Computed values

| Crystal | Symmetry | Method | G [GPa] | E [GPa] | experiment |
|---|---|---|---|---|---|
| tetragonal magnesium fluoride | - | r2SCAN+rVV10 | 55 | 142 | shear modulus 54.7 GPa, Young's modulus 142 GPa (polycrystal, 293 K, hot pressed) |
| rhombohedral Cs₂Cu₃TiF₁₂ | R-3m, #166 | r2SCAN+U | 21 | 53 | - |
| Mn3Fe4Co | I4/mmm | r2SCAN | 83 | 210 | - |
| LiAu6Sn9 | P3m1 | r2SCAN | 13 | 37 | - |